Computed values

## hexagonal Hf3Al3C5(0001) on tetragonal CsAgO(110)
r²SCAN+rVV10 results
smallest cross-interface atomic separation: 1.73 Å
interfacial dipole energy: 2.36 eV

## Pmc21 ScAlN2(010) [wurtzite (10-10)] on R-3 NiTiO3(10-11)
r²SCAN+rVV10 with HSE06 band edges results
VBO (ScAlN2 − NiTiO3): 1.18 eV
CBO (ScAlN2 − NiTiO3): 1.22 eV